Calculated properties

According to DFT-LDA, orthorhombic Y2ScIrIn3Sn2 (Amm2) has an average DOS within approximately ±0.2 eV of the Fermi level of 0.309 states/eV per atom.

According to mBEEF, orthorhombic Tl2AgSb (Amm2) has an average DOS within approximately ±0.2 eV of the Fermi level of 0.315 states/eV per atom and a mean carrier speed at the Fermi energy of 7.827 10⁵ m/s.

According to WC, monoclinic MgTi2N (C2/m) has an average DOS within approximately ±0.2 eV of the Fermi level of 0.770 states/eV per atom and a mean carrier speed at the Fermi energy of 2.337 10⁵ m/s.

At the r2SCAN meta-GGA level, tetragonal HfCd (P4/nmm) shows an average DOS within approximately ±0.2 eV of the Fermi level of 0.475 states/eV per atom, a mean carrier speed at the Fermi energy of 4.988 10⁵ m/s, a VRH shear modulus G of 39.82 GPa, a Young's modulus E in the Hill approximation of 103.8 GPa, an elastic tensor component C11 of 188.8 GPa and an elastic tensor component C12 of 22.02 GPa.

At the GGA-PBEsol level, RuPd3Co2 (P3m1) shows an average DOS within approximately ±0.2 eV of the Fermi level of 1.297 states/eV per atom, a spin polarisation near the Fermi level of -30.05 % and a largest single-site spin moment (m_max) of 1.838 μ_B.

According to DFT-LDA, cubic ScSi2 (Fm-3m) has an average DOS within approximately ±0.2 eV of the Fermi level of 0.488 states/eV per atom, a mean carrier speed at the Fermi energy of 7.601 10⁵ m/s and a relative energy vs. the Cmcm polymorph of 652.0 meV per atom.

According to GGA-PBEsol, tetragonal Cu3SiTe4 (I-42m) has an average DOS within approximately ±0.2 eV of the Fermi level of 0.454 states/eV per atom.

According to GGA-PBEsol, AuCuZn2 (Pmmn) (-2.4% biaxial strain in the (001) plane, other dimensions held) has an average DOS within approximately ±0.2 eV of the Fermi level of 0.285 states/eV per atom, a strain-induced change in total energy of 15.61 meV per atom and an average in-plane normal stress (+ tensile, − compressive) of -7.817 GPa.

According to M06-SX, tetragonal ZrIr6Al (P4/mmm) has an average DOS within approximately ±0.2 eV of the Fermi level of 0.362 states/eV per atom.

At the GGA-PBEsol level, tetragonal PtNi2Ga (I-4m2) shows an average DOS within approximately ±0.2 eV of the Fermi level of 1.262 states/eV per atom and a mean carrier speed at the Fermi energy of 2.153 10⁵ m/s.

According to HSEsol+SOC, tetragonal La3RhTe2 (I4/mmm) (on the lattice of La3RhSe2) has an average DOS within approximately ±0.2 eV of the Fermi level of 0.562 states/eV per atom.

According to GFN1-xTB (tight binding), rhombohedral AgCuCl6 (R-3) (at 3 GPa) has an average DOS within approximately ±0.2 eV of the Fermi level of 0.636 states/eV per atom.